We ran r2SCAN on Na4MoO4 (Cmcm) and found that its ρ is 3.26 g/cm^3, its energy relative to competing phases is 97 meV atom⁻¹ and its E_coh is 4.10 eV atom⁻¹.

When NiMnO3 (R3c) is calculated with r2SCAN, the ρ is 5.81 g/cm^3, the energy relative to competing phases is 67 meV atom⁻¹ and the E_coh is 4.96 eV atom⁻¹.